Simulation summary

V2MgO5 (No. 59) was studied in r²SCAN+U, where its calculated band-gap energy equals 1.87 eV.

Zn4B6O13 (No. 217) was studied in py-sc-fermi, on r²SCAN's energies with HSE06's band edges, where its base-10 logarithm of the donor concentration in solid solution (atoms/cm³) equals 15.5.

an ordered Ga0.2Al0.8Sb(152) slab (No. 44) was studied in r²SCAN+rVV10, where its surface energy per unit area equals 0.75 J m-2.

Within r2SCAN, a W2Ba2N5(110) slab (No. 12) is found to have a surface energy per unit area of 0.80 J m-2.

Mn6Ba7O19 (No. 12) was studied in r2SCAN, where its calculated band-gap energy equals 2.31 eV.

Within r²SCAN+U, v_O^{0} in Al2Mn3Si3O12 (No. 230) is found to have a vacancy-induced Δμ_tot of 0.00 μB.

The (01-15) surface of Hf3ZrC2 (R-3m) was studied in r2SCAN, where its surface energy per unit area equals 2.08 J m-2.

Within PBEsol, Ru2ThB2 (No. 70) is found to have an E_form of -0.56 eV atom⁻¹.

a CuNiSr2(0001) slab (No. 194) was studied in r2SCAN, where its molecular NH3 adsorption energy (DFT, r2SCAN) equals -0.55 eV.

SnHgLi2Se4 (No. 7) was studied in r²SCAN+rVV10, where its shallow-donor binding energy in the hydrogenic effective-mass approximation equals 37.5 meV, its donor Bohr radius equals 19.1 Å and its static relative permittivity εr screening a point charge equals 10.2.

an Y2Ge5(001) slab (No. 59) was studied in RPBE, where its DFT-RPBE adsorption energy Ead of molecularly adsorbed N2 equals -0.36 eV.

Within r²SCAN+rVV10, the (0001) surface of BiCuP2S6 (R-3) is found to have an E_vac − E_VBM of 6.29 eV.